orthorhombic CoFe$_3$N$_4$ (Amm2, no. 38) by vdW-DF2 (remark: doubtful: it includes the strain energy of another functional's geometry) -> energy relative to the Pc ordering -0.162 meV per atom